{"formula": "Ge-O bond breaking by HF(aq) in SiGe modeled as a GeH2(SiH3)-OH cluster", "case": "3 extra explicit H2O, [etchant] = 1 M, associative pathway", "xc": "PBE0-D3(BJ)/SMD//B3LYP-D4", "remark": "this method missed its lab check", "log10(k_Eyring/s⁻¹) per bond at 25 °C with 1 mol/L etchant": 2.5}
{"formula": "aqueous-phase Si–N bond cleavage of Si(SiH3)3–NHSiH3 (Si-rich nitride cluster) by OH⁻ ion", "case": "3 extra explicit H2O, [etchant] = 1 M, associative pathway", "xc": "LC-ωPBE-D3(BJ)/SMD//B3LYP-D4", "remark": "this method missed its lab check; the change with temperature is unreliable; ωB97M-V's Si-N barriers are far below those from measured etch rates", "log10(k_Eyring/s⁻¹) per bond at 80 °C with 1 mol/L etchant": 1.5}
{"formula": "the aqueous cleavage of the Al-N bond of AlCl2(H2O)-NH2 (a cluster model of AlN) by HCl", "case": "3 further explicit waters, etchant at 1 mol/L, its parts already together, a path on which the metal first binds the new group", "xc": "DLPNO-CCSD(T)/CBS//B3LYP-D4 plus ωB97M-V/SMD solvation", "remark": "this method missed its lab check; the change with temperature is unreliable; the metal has fewer neighbors than in many solids, so may react far more easily than its film; the metal may hold too few waters; ωB97M-V's barriers on metals are below measured ones", "per-bond log10 TST rate (rate in s⁻¹) for 1 M preassociated etchant at T = 80 °C": 0.5}
{"formula": "aqueous cleavage of the Si-H bond of Si(OH)-H on an edge of a ten-atom cage cut from silicon and capped with H, as on a (100) face (a cluster model of silicon) by acid hydrolysis with H3O⁺", "case": "direct mechanism with no adduct intermediate, 3 additional explicit waters, etchant concentration 1 mol/L", "xc": "ωB97M-V/C-PCM//B3LYP-D4", "remark": "this method missed its lab check; the change with temperature is unreliable; probably too high, as the hydronium must stay beside the bond", "log10(k_Eyring/s⁻¹) per bond at 80 °C with 1 mol/L etchant": -8.1, "log10(k_Eyring/s⁻¹) per bond at 160 °C with 1 mol/L etchant": -5.9}
{"formula": "acidic Hf–N hydrolysis of HfF3-NHHf(OH)3 (oxidized Hf nitride surface cluster) with H3O⁺(aq)", "case": "explicit solvation by 3 extra waters, 1 molar etchant, hydrolytic mechanism", "xc": "PBE0-D3(BJ)/SMD//B3LYP-D4", "remark": "this method missed its lab check; the change with temperature is unreliable; the metal has fewer neighbors than in many solids, so may react far more easily than its film; the metal may hold too few waters; ωB97M-V's barriers on metals are below measured ones; forms with a further bridge, which can be much lower, were left out", "log10(k_Eyring/s⁻¹) per bond at 80 °C with 1 mol/L etchant": 2.5, "log10(k_Eyring/s⁻¹) per bond at 160 °C with 1 mol/L etchant": 4.5}
{"formula": "Ge–O bond breaking by H3PO4(aq) in the oxide of SiGe modeled as a Ge(OH)3-OSiH3 cluster", "case": "2 extra explicit H2O, [etchant] = 1 M, associative pathway", "xc": "ωB97M-V/C-PCM//B3LYP-D4", "remark": "this method missed its lab check; the change with temperature is unreliable", "log10(k_Eyring/s⁻¹) per bond at 80 °C with 1 mol/L etchant": 5.7, "log10(k_Eyring/s⁻¹) per bond at 160 °C with 1 mol/L etchant": 5.2}
{"formula": "aqueous cleavage of the Si-Sb bond of SiH2(OH)-SbH2 (a cluster model of antimony-doped silicon) by F⁻ with NH4⁺", "case": "3 additional explicit water molecules, 1 M preassociated etchant, associative pathway", "xc": "LC-ωPBE-D3(BJ)/SMD//B3LYP-D4", "remark": "this method missed its lab check; the change with temperature is unreliable; the vibrations don't confirm a saddle", "per-bond log10 TST rate (rate in s⁻¹) for 1 M preassociated etchant at T = 80 °C": 5.4}
{"formula": "OH⁻ attack on cluster-modeled low-k organosilicate (Si(CH3)(OH)2-OSiH3) in water with Si-O bond rupture", "case": "6 extra explicit H2O, [etchant] = 1 M, associative pathway", "xc": "r2SCAN-D4/SMD//B3LYP-D4", "remark": "this method missed its lab check; the change with temperature is unreliable", "log10(k_Eyring/s⁻¹) per bond at 80 °C with 1 mol/L etchant": 3.4}
{"formula": "Si-Si scission by HF(aq) (Si model cluster: SiF3-SiH2OH)", "case": "3 extra explicit H2O, [etchant] = 1 M, associative pathway", "xc": "LC-ωPBE-D3(BJ)/SMD//B3LYP-D4", "remark": "this method missed its lab check; the change with temperature is unreliable", "log10(k_Eyring/s⁻¹) per bond at 80 °C with 1 mol/L etchant": -4.3}
{"formula": "etch reaction of Si(SiH3)3-SiH3 with NH4⁺/F⁻ (silicon cluster model, Si-Si bond breaking, aqueous)", "case": "3 extra explicit H2O, [preassociated etchant] = 1 M, direct route, no adduct", "xc": "ωB97M-V/C-PCM//B3LYP-D4", "remark": "this method missed its lab check; the change with temperature is unreliable", "per-bond log10 TST rate (rate in s⁻¹) for 1 M preassociated etchant at T = 80 °C": -8.4}
{"formula": "the aqueous cleavage of the Sn-O bond of Sn(OH)F2-OSn(OH)3 (a cluster model of SnO2) by HF2⁻", "case": "3 further explicit waters, etchant at 1 mol/L, a path on which the metal first binds the new group", "xc": "ωB97M-V/C-PCM//B3LYP-D4", "remark": "this method missed its lab check; the change with temperature is unreliable; the metal has fewer neighbors than in many solids, so may react far more easily than its film; the metal may hold too few waters; ωB97M-V's barriers on metals are below measured ones; forms with a further bridge, which can be much lower, were left out", "log10(k_Eyring/s⁻¹) per bond at 80 °C with 1 mol/L etchant": 1.2}
{"formula": "the aqueous cleavage of the Si-N bond of Si(SiH3)2(NH2)-NHSiH3 (a cluster model of silicon-rich nitride) by HF", "case": "3 further explicit waters, etchant at 1 mol/L, associative path", "xc": "LC-ωPBE-D3(BJ)/SMD//B3LYP-D4", "remark": "this method missed its lab check; the change with temperature is unreliable; probably overstates the barrier, as another protonated group would leave first; a lower path may exist; ωB97M-V's Si-N barriers are far below those from measured etch rates", "log10(k_Eyring/s⁻¹) per bond at 80 °C with 1 mol/L etchant": 3.1}